Calculated properties

crystal & symmetry & case & functional & remark & result \\
\hline
Mg$_{3}$Y$_{2}$Au$_{4}$(11-20) surface & No. 164 & film 9.5 angstroms in thickness & HSE06 & doubtful: it includes the strain energy of another functional's geometry & surface energy 1.03 J/m2 \\
Mg$_{3}$Y$_{3}$RhAgZn & No. 174 & - & PBEsol & - & density of states within about 0.4 eV of the Fermi level 0.728 states/eV per atom \\
L10 NiPt & P4/mmm & Ag substituting for Ni, 25% Ag & r2SCAN & - & density of states within about 0.4 eV of the Fermi level 0.987 states/eV per atom; spin polarisation near the Fermi level -55.07 %; net spin moment of the cell 3.887 μB; largest spin moment on one atom 0.999 μB \\
MoCuAl4 & I4/mmm & neutral Mo vacancy, 24-atom cell, from the pure elements & AM05 & doubtful: it includes the strain energy of another functional's geometry & defect formation energy 3.59 eV \\
Cd2Al8Sb2AsP5Se2 & Pm & - & HSE06 & - & volume 23.7 Å³/atom \\
CsSnGaF6 & P1 & neutral F vacancy (site 2 of 6), 27-atom cell & HSE06 & - & calculated widest gap near the Fermi level 2.163 eV; calculated gap between filled and empty levels 2.069 eV; net spin moment of the cell 1 μB \\
AuSn$_{3}$Sb(001) surface & No. 14 & film 12.0 angstroms in thickness & HSE06 & doubtful: it includes the strain energy of another functional's geometry & surface energy 0.35 J/m2 \\
CoIn$_{5}$ & No. 140 & - & PBEsol & - & density of states within about 0.4 eV of the Fermi level 0.556 states/eV per atom \\
Sn$_{3}$Se$_{4}$(110) surface & No. 12 & film 3.8 angstroms in thickness & r²SCAN+D3(BJ)-ATM & - & ionization energy 5.26 eV \\
ordered Ga$_{1.5}$Al$_{0.5}$NP(11-20) surface & No. 160 & film 8.8 angstroms in thickness & vdW-DF3-opt2 & - & electron affinity 4.85 eV \\
BaTeS$_{3}$(001) surface & No. 62 & film 22.0 angstroms in thickness & PET-MAD-S 1.6 (machine-learned potential) & - & surface energy 0.31 J/m2 \\
Bi3Se3O & P63/m & H substituting for O, 1 in 4 & SevenNet-0 (machine-learned potential) & - & substitution energy 2.72 eV \\